First-principles data

* CdPtF6 (space group R-3m): DFT (PBE) (remark: doubtful) reciprocal of the direction-averaged inverse hole effective mass 5.772 m_e
* GeSi5N8 (space group Pm), -0.75% biaxial strain in the (100) plane: DFT (LDA) reciprocal of the direction-averaged inverse hole effective mass 1.101 m_e, elastic strain energy 1.911 meV/atom, average in-plane stress (σ_xx + σ_yy)/2 (tensile > 0) -3.639 GPa
* BaSr2Sn3O9 (space group P4/mmm), (001) in-plane biaxial strain of -1.5%: DFT (PBEsol) reciprocal of the direction-averaged inverse hole effective mass 1.363 m_e, elastic strain energy 7.146 meV/atom, average in-plane stress (σ_xx + σ_yy)/2 (tensile > 0) -5.480 GPa
* Al3PAs2 (space group Imm2), +2% strain applied along the [010] axis: DFT (PBEsol) reciprocal of the direction-averaged inverse hole effective mass 0.266 m_e, elastic strain energy 2.932 meV/atom, uniaxial stress σ (positive in tension) 2.120 GPa
* Ca2MgZnN2I2 (space group Cmm2): PBEsol+D3 reciprocal of the direction-averaged inverse hole effective mass 1.860 m_e
* titanium orthosilicate (TiSiO4) (space group P6_3mc): DFT (PBEsol) (remark: doubtful) reciprocal of the direction-averaged inverse hole effective mass 1.780 m_e
* IGZO (InGaZnO4) (space group R3m), (0001) in-plane biaxial strain of +1.6%: DFT (PBE) (remark: doubtful) reciprocal of the direction-averaged inverse hole effective mass 0.998 m_e
* demicheleite-(Cl) (bismuth sulfochloride), (001) in-plane biaxial strain of +0.5%: r2SCAN+D3(BJ) reciprocal of the direction-averaged inverse hole effective mass 0.758 m_e, elastic strain energy 0.123 meV/atom, average in-plane stress (σ_xx + σ_yy)/2 (tensile > 0) 0.188 GPa
* Cd2MnTe3 (space group Cm): DFT (LDA) reciprocal of the direction-averaged inverse hole effective mass 0.283 m_e, largest on-site spin moment 4.556 μB
* LiCuO (space group I4/mmm): GLLB-SC reciprocal of the direction-averaged inverse hole effective mass 2.996 m_e
* moissanite-6H (silicon carbide), -0.5% strain applied along the [11-20] axis: WC reciprocal of the direction-averaged inverse hole effective mass 0.626 m_e [experiment: SiC (6H, P63mc): hole mass 1 m_e (p-type, Hall measurements)]
* NaCrMn3O8 (space group P-1): DFT (r2SCAN) (remark: doubtful) reciprocal of the direction-averaged inverse hole effective mass 2.449 m_e
* zincblende magnesium telluride: DFT (LDA) reciprocal of the direction-averaged inverse hole effective mass 0.394 m_e
* Ga2SeS (space group P6_3mc), (0001) in-plane biaxial strain of +0.75%: revPBE+D3 reciprocal of the direction-averaged inverse hole effective mass 0.304 m_e, elastic strain energy 0.839 meV/atom, average in-plane stress (σ_xx + σ_yy)/2 (tensile > 0) 0.858 GPa
* BaCaZr2O6 (space group P4/mmm): DFT (r2SCAN) (remark: doubtful) reciprocal of the direction-averaged inverse hole effective mass 1.300 m_e
* Sn3S4Se2, freestanding sheet: DFT (PBE) reciprocal of the direction-averaged inverse hole effective mass 0.481 m_e
* BeBrCl (space group Ima2), +2% strain applied along the [001] axis: PBE+D3(BJ) (remark: doubtful) reciprocal of the direction-averaged inverse hole effective mass 3.211 m_e
* AgGaSiO4 (space group I2_12_12_1), at p = 3 GPa: DFT (r2SCAN) reciprocal of the direction-averaged inverse hole effective mass 1.744 m_e
* Al4PAs3 (space group Cm), (001)-plane biaxial strain: -2.25%, cell clamped out of plane: DFT (PBEsol) reciprocal of the direction-averaged inverse hole effective mass 0.358 m_e, elastic strain energy 13.21 meV/atom, average in-plane stress (σ_xx + σ_yy)/2 (tensile > 0) -4.346 GPa
* SrAl2PbO6 (space group Imm2): PBE+U (remark: doubtful: the gap is so narrow that the bands may be inverted) reciprocal of the direction-averaged inverse hole effective mass 1.081 m_e
* Ag6STeI2 (space group C2), -2.25% strain along the [001] axis, no transverse cell relaxation: DFT (PBE) reciprocal of the direction-averaged inverse hole effective mass 0.791 m_e, elastic strain energy 2.327 meV/atom, uniaxial stress σ (positive in tension) -1.224 GPa
* Mg2GeSiN4 (space group Pc), -0.75% strain applied along the [010] axis: DFT (PBE) reciprocal of the direction-averaged inverse hole effective mass 1.711 m_e, elastic strain energy 0.471 meV/atom, uniaxial stress σ (positive in tension) -1.656 GPa
* HgCd4Te5 (space group I-4): DFT (PBEsol) reciprocal of the direction-averaged inverse hole effective mass 0.092 m_e
* NaLaAsI (space group P4/mmm): DFT (r2SCAN) (remark: doubtful) reciprocal of the direction-averaged inverse hole effective mass 0.227 m_e
* In3GaO6 (space group R3): DFT (PBEsol) (remark: doubtful) reciprocal of the direction-averaged inverse hole effective mass 1.678 m_e
* In3GaSe3S, freestanding sheet, biaxially strained in plane by -1.2%: DFT (LDA) reciprocal of the direction-averaged inverse hole effective mass 0.278 m_e, elastic strain energy 2.577 meV/atom, mean normal membrane stress (tension positive) -1.038 N/m
* Al6Sb5As (space group Pm), +3% uniaxial strain along [100]: DFT (PBEsol) reciprocal of the direction-averaged inverse hole effective mass 0.164 m_e, elastic strain energy 6.249 meV/atom, uniaxial stress σ (positive in tension) 2.391 GPa
* InGaS2 (space group P-6m2), -2.25% strain applied along the [1-100] axis: vdW-DF-cx reciprocal of the direction-averaged inverse hole effective mass 0.366 m_e
* Te2V2O9 (space group Fdd2), -1.5% biaxial strain in the (001) plane: DFT (PBEsol) (remark: doubtful) reciprocal of the direction-averaged inverse hole effective mass 2.698 m_e
* Mg2ZnO3 (space group P-3m1), +3% strain along the [0001] axis, no transverse cell relaxation: revPBE+D3(BJ) reciprocal of the direction-averaged inverse hole effective mass 1.082 m_e, elastic strain energy 8.248 meV/atom, uniaxial stress σ (positive in tension) 9.418 GPa
* Cd6HgSeTe6 (space group Cm): DFT (PBEsol) (remark: doubtful: the gap is so narrow that the bands may be inverted) reciprocal of the direction-averaged inverse hole effective mass 0.062 m_e
* Ga3AlO6 (space group R3), (0001) in-plane biaxial strain of -3%: DFT (LDA) reciprocal of the direction-averaged inverse hole effective mass 1.290 m_e